Q: What does rev-vdW-DF2//r2SCAN+rVV10 give for the reaction Ru(tmm)(CO)3 → Ru(tmm)(CO)2* + CO* (Ru(tmm)(CO)3 = tricarbonyl(trimethylenemethane)ruthenium) on clean Cu(111) (0.88 nm² supercell) (remark: not checked against measurements)?
A: The ΔE_rxn (separated reactants → adsorbed products) is -1.08 eV.

Task: estimate the transition-state theory on r2SCAN+rVV10 result for the reaction MoO2(acac)2 → C10H13MoO6* + H* (by C-H scission; MoO2(acac)2 = bis(acetylacetonato)dioxomolybdenum) at a full inhibitor layer of acetic acid (bound by AcOH → C2H3O2* + ½ H2; 7.4 per nm²) on bare W(110) (1.48 nm² cell, gas at 10 Pa) (remark: not checked against measurements; from a constrained structure, not a true saddle; the inhibitors move aside, over an unknown barrier; with estimated vibrations).
Answer: Arrhenius activation energy for reaction from the adsorbed state (250 °C) 3.55 eV, log₁₀ of the Arrhenius prefactor for the surface reaction starting from the adsorbed state, in s⁻¹, at 250 °C 8.8, lg(k/s⁻¹) for the reaction starting from the adsorbed state, 250 °C -25.5 and log10 γ (γ = reaction probability per collision) at 250 °C -37.3